Computed values

monoclinic zirconium oxide, Cl_O-Sr_Zr pair, charge +3, on the O site with 3 Zr at 2.05 to 2.16 Å, atom: Sr with 7 O at 2.24 to 2.82 Å and 1 Cl at 3.09 Å, part of the defect / DFT-r2SCAN / Bader charge of Sr (ground state): 1.61 e